When the strontium zirconium oxide SrZrO3 (P4mm) is calculated with rVV10, the calculated band gap is 3.41 eV. When the strontium copper oxide SrCu2O2 (I41/amd) (-0.8% biaxial strain in the (001) plane) is calculated with DFT-PBE, the lowest optical phonon at the zone centre (negative if imaginary) is 56.12 cm⁻¹, the mean electronic relative permittivity is 5.919 and the long-wavelength refractive index (mean over directions) is 2.433. When the lanthanum yttrium aluminum oxide LaYAl2O6 (R32) is calculated with SevenNet-0+D3(BJ) (machine-learned potential), the volume is 10.6 Å³ per atom. We ran GFN1-xTB (tight binding) on the cobalt platinum nickel silicide Co2PtNiSi4 (Pm) (-3% biaxial strain in the (001) plane) (remark: doubtful: it relaxed to a cell whose proportions differ from the given one's by over 8%) and found that its volume is 13.4 Å³ per atom. We ran PET-OMat-S (machine-learned potential) on the lead zinc selenide PbZn4Se5 (I4/mmm) and found that its lowest optical phonon at the zone centre (negative if imaginary) is -107.0 cm⁻¹. When TaSbO5 (Pm) (+3.6% uniaxial strain along [010], other dimensions held) is calculated with DFT-PBE, the mean distance to the nearest neighbour is 1.965 Å, the shortest distance from Sb to its first shell of neighbours is 1.962 Å and the longest distance from Sb to its first shell of neighbours is 2.140 Å. When CuGaSTe (I212121) is calculated with DFT-PBE, the volume is 23.5 Å³ per atom. We ran DFT-PBEsol on Sc6CdB2Sb (P4/mmm) (+3.6% uniaxial strain along [001], other dimensions held) and found that its mean distance to the nearest neighbour is 2.512 Å, its shortest distance from Cd to its first shell of neighbours is 3.252 Å and its longest distance from Cd to its first shell of neighbours is 3.322 Å.